{"formula": "intermetallic Nb2V3Fe", "sg": "R-3m, #166", "xc": "SevenNet-0 (machine-learned potential)", "minimum optical phonon frequency ω_min at the Γ point (imaginary modes negative) [cm^-1]": 91.13}
{"formula": "intermetallic Ir2CoNiAl4", "sg": "P4mm, #99", "xc": "PBEsol+DMFT", "maximum long-time d-shell magnetic moment in the paramagnetic phase [Bohr magnetons]": 0.356, "max. d-shell μ_inst [Bohr magnetons]": 1.357, "quasiparticle mass enhancement 1/Z": 1.458}